Computed values

We ran r2SCAN+rVV10 on a surface Si atom (bonded to 3 N, and to C of the adsorbate; 0.2 Å below the adsorbate-free surface's top heavy atom; one of 3 alike) beside reacted GaMe3 (split into Ga (on N) and 3 × CH3 (on Si)) on clean β-Si3N4(0001) surface (adsorbate coverage of 0.67 per nm²) (remark: the surface is metastable, as it has a lower form; other products may be lower) and found that its minimum Si–N bond length is 1.73 angstrom, its longest Si–N bond is 1.78 angstrom and its d(Si–C_ads) is 1.86 angstrom.